First-principles data

Within GGA-PBEsol, BaRhTeO₆ (space group P312, #149) is found to have a shear sound speed (polycrystalline) of 2.507 km s⁻¹ and a θD from elastic constants of 338.6 K.

Within HSE06+D3(BJ), the point defect Sb(Te) (next to 1 Ga and 2 In) in ordered In₀.₁₂₅Ga₀.₈₇₅Te₀.₂₅Se₀.₇₅ (space group P1, #1) (site fraction 1/4) is found to have a calculated largest Eg near the Fermi energy of 0.465 eV and a calculated HOMO-LUMO gap of 0.000 eV.